{"formula": "inverse perovskite Yb₃PbO", "case": "(111) face", "xc": "DFT-r2SCAN", "specific surface energy [J m⁻²]": 1.08}
{"formula": "Y₅CuPb₃", "sg": "P6₃/mcm, No. 193", "case": "(0001) face", "xc": "r²SCAN+rVV10", "specific surface energy [J m⁻²]": 1.19}
{"formula": "PrTi6Sb7O24", "sg": "P1", "case": "(010) surface", "xc": "DFT-r2SCAN", "specific surface energy [J m⁻²]": 0.86}
{"formula": "Na₈Tl₇Ni₈SbF₄₈", "sg": "P3, No. 143", "xc": "DFT-HSE06", "remark": "the magnetic order is undecided", "magnetic moment per atom [Bohr magnetons per atom]": 0.00}
{"formula": "MgAg₂Cd₂", "sg": "C2/m, No. 12", "case": "(112̄) face", "xc": "DFT-r2SCAN", "specific surface energy [J m⁻²]": 0.75}
{"formula": "Pb₇Ni₈NbI₈O₄₈", "sg": "P1, No. 1", "xc": "DFT-HSE06", "calculated density [g/cm³]": 6.57, "energy relative to the most stable decomposition products [meV atom⁻¹]": 21}
{"formula": "MnIn₁₅Se₁₆S₈", "sg": "P1, No. 1", "xc": "r²SCAN+rVV10", "calculated density [g/cm³]": 4.23, "energy relative to the most stable decomposition products [meV atom⁻¹]": 113, "cohesive energy Ec [eV/atom]": 3.38}
{"formula": "Mg₂O(OH)₂", "sg": "P3̄m1, No. 164", "xc": "r²SCAN+rVV10", "volume per atom [Å^3/atom]": 8.4}
{"formula": "La₂MgRh₄Ge₃", "sg": "P4̄m2, No. 115", "case": "(111) face", "xc": "DFT-r2SCAN", "work function Φ [eV]": 3.44}
{"formula": "Cs₁₆Hg₈I₇Br₂₄Cl", "sg": "Cm, No. 8", "xc": "HSEsol", "volume per atom [Å^3/atom]": 42.3}
{"formula": "K₄HfO₄", "sg": "P1̄, No. 2", "case": "neutral O vacancy", "xc": "DFT-r2SCAN", "M_tot(with vacancy) − M_tot(pristine) [μB]": 0.00}
{"formula": "Sr₂Si₅N₈", "sg": "Pmn2₁, No. 31", "case": "Au at an interstitial site", "xc": "the study of a defect (r²SCAN, against HSE06's band edges)", "E_form (mid-gap Fermi level, growth conditions favoring the defect) [eV]": 5.23, "Au_i formation energy (EF at midgap, elemental Au reference) [eV]": 5.11}
{"formula": "Si₄Se₃S", "sg": "Pmn2₁, No. 31", "xc": "DFT-HSE06", "formation energy from the elements [eV/atom]": 0.12}
{"formula": "K₂PbBe₂F₈", "sg": "R3̄m, No. 166", "case": "(112̄0) face, against: GaAs", "xc": "HSE06, as a correction to r²SCAN+rVV10", "remark": "the crystal distorts in a learned potential", "ionization energy (HSE06) [eV]": 9.09, "EA (HSE06) [eV]": 1.98}
{"formula": "YFe2B6", "sg": "Immm", "case": "no spin", "xc": "DFT-r2SCAN", "calculated density [g/cm³]": 5.61, "cohesive energy Ec [eV/atom]": 6.06, "DOS(EF) [per eV per atom]": 0.328}
{"formula": "CuPd(CN)₄", "sg": "Cmcm, No. 63", "xc": "r²SCAN+rVV10", "calculated density [g/cm³]": 2.84, "energy relative to the most stable decomposition products [meV atom⁻¹]": 457, "cohesive energy Ec [eV/atom]": 5.45}
{"formula": "S₈O", "sg": "Pca2₁, No. 29", "case": "Li at an interstitial site", "xc": "the study of a defect in DD-RSH-CAM (with r²SCAN+rVV10's lattice and size correction)", "EC − ED (DD-RSH-CAM) [eV]": 1.38, "EA − E_VBM of the defect (DD-RSH-CAM) [eV]": 3.33, "deepest defect level from the nearest band edge (DD-RSH-CAM) [eV]": 1.38}
{"formula": "Ti₄Zn₃Ga", "sg": "Pmmm, No. 47", "xc": "DFT-r2SCAN", "formation energy from the elements [eV/atom]": -0.34}
{"formula": "Fe₃CoAl₄", "sg": "P4/mmm, No. 123", "xc": "DFT-r2SCAN", "degree of current spin polarization (negative when minority-spin dominated) [%]": 0.00, "ωp,min over all directions [eV]": 2.65, "maximum plasma frequency over all directions [eV]": 2.79, "ρ × λ [10⁻¹⁶ Ω m²]": 27.4, "ρλ along the best axis [10⁻¹⁶ Ω m²]": 24.2, "ρλ along the worst axis [10⁻¹⁶ Ω m²]": 37.1}
{"formula": "Os₇B₃", "sg": "P6₃mc, No. 186", "xc": "DFT-r2SCAN", "modulus of rigidity [GPa]": 109, "Young's modulus (Y) [GPa]": 298}
{"formula": "NdZnAsO", "sg": "P4/nmm", "xc": "DFT-r2SCAN", "volume per atom [Å^3/atom]": 18.4}
{"formula": "monoclinic perovskite BiScO₃", "case": "neutral O vacancy, O-rich conditions", "xc": "DFT-r2SCAN", "ΔEf [eV]": 4.60}
{"formula": "CrRh5", "sg": "Cmmm", "xc": "OFR2", "formation energy from the elements [eV/atom]": -0.06}
{"formula": "CuPdS₂", "sg": "Pmna, No. 53", "xc": "DFT-r2SCAN", "bulk modulus B0 [GPa]": 96}